CCSD(T)//ωB97X-D3(BJ) gives Re(OH)3 → Re(OH)2 + OH (gas phase) (remark: not checked against measurements; includes a large, rough spin-orbit shift; a ground state's spin is unsure) a 0 K bond dissociation energy of 4.03 eV. DFT (PBEsol) predicts that cubic LiCu2Ge (Fm-3m) (remark: not checked against measurements) has a ρ₀λ figure of merit in the constant-mean-free-path approximation of 9.22 ×10⁻¹⁶ Ω m². scalar-relativistic CCSD(T) predicts that a single gas-phase pair of neutral Ru and W atoms (lowest state found, referenced to the free atoms) (remark: not checked against measurements; lacks spin-orbit coupling, which matters here; less sure, as one determinant describes the pair poorly) has an E_int at R = 1.1 Å of 129.3 eV and an E_int at R = 2 Å of -4.106 eV. scalar-relativistic Hartree-Fock gives a single gas-phase pair of neutral K and Kr atoms (classical trajectories on the repulsive branch of the lowest potential curve found, at the stated c.m. energy) (remark: not checked against measurements) a diffusion cross-section Q⁽¹⁾ at E = 100 eV of 4.69 Å², a diffusion cross-section Q⁽¹⁾ at E = 300 eV of 2.58 Å², a diffusion cross-section Q⁽¹⁾ at E = 1000 eV of 1.21 Å² and a diffusion cross-section Q⁽¹⁾ at E = 3000 eV of 0.578 Å². r2SCAN meta-GGA predicts that an O atom (bonded to 1 In, 1 Ga and 1 Zn; 3.07 Å from the defect) at an O vacancy holding two H (charge 0; as two H on metals; the missing O was bonded to 2 In and 2 Zn; nearest metals In at 1.9 Å, In at 2.2 Å, Zn at 2.3 Å, Zn at 2.3 Å and Ga at 3.4 Å) in InGaZnO4 in a low-density amorphous state at 5.24 g/cm³ (remark: such values missed their lab check; a learned potential made the glass) has a ¹⁷O quadrupole coupling constant (C_Q) of -4.60 MHz and a ηQ of 0.73. r2SCAN-D4//ωB97X-D3(BJ) predicts that the gas-phase dissociative electron attachment e⁻ + tBuCHO → (CH3)3CCO + H⁻ (parent molecule: 2,2-dimethylpropanal) (remark: not checked against measurements) has a 0 K thermochemical threshold energy of 2.94 eV. DD-PBE0 predicts that N-doped amorphous In-Ga-O (one N_O, In:Ga = 3:1) (O site originally coordinated by two Ga at 1.89 and 1.98 Å and two In at 2.15 and 2.45 Å) (remark: a learned potential made the glass; not checked against measurements, and a related check on crystals missed; one site in one model) has a transition level (+/-) below Ec of 0.64 eV and a transition level (+/-) above Ev of 2.36 eV. transition-state theory on optB88-vdW//r2SCAN+rVV10 predicts that the reaction O-H* + MoO2Cl2 → O-MoO2Cl* + HCl at a full inhibitor layer of tris(dimethylamino)(methyl)silane (bound by SiMe(NMe2)3 + H* → SiC5H15N2* + C2H7N; 1.8 per nm²), less one molecule per cell, on amorphous Al2O3 with 7.2 OH per 100 Å² of surface (10 Pa gas pressure, 1.11 nm² cell) (remark: not checked against measurements; one patch of a glass that a learned potential made; other bonds change too; the slab has a lower form; with estimated vibrations) has a log₁₀ of the net reaction rate per surface site (s⁻¹) at 250 °C, side reactions ignored of 4.2, a log₁₀ of the net reaction rate per surface site (s⁻¹) at 400 °C, side reactions ignored of 4.2 and a log₁₀ of the net reaction rate per surface site (s⁻¹) at 550 °C, side reactions ignored of 4.1. ωB97M-V//ωB97X-D3(BJ) gives the electron-attachment-induced fragmentation of vapor-phase GeOCl into GeCl⁻ and neutral O (remark: not checked against measurements) a 0 K thermochemical threshold energy of 2.71 eV. r2SCAN meta-GGA gives rhombohedral TaBe3 (R-3m) (cell and coordinates from the r²SCAN meta-GGA) a ⟨vF⟩ of 4.89 ×10⁵ m/s. HSE06 hybrid DFT gives an antimony-for-hafnium substitution in hafnon (HfSiO4) a dNN(Sb–O) at q = +1 of 2.04 Å, a Sb off-site displacement, q = +1 of 0.00 Å, a dNN(Sb–O) at q = -1 of 2.22 Å and a Sb off-site displacement, q = -1 of 0.00 Å. r2SCAN+rVV10//rev-vdW-DF2 gives CH3C(C)CH adsorbed on Ru(10-15) (remark: the same calculation in rev-vdW-DF2 missed its lab check) an E_f (vs. CH4(g), H2(g)) of 2.73 eV.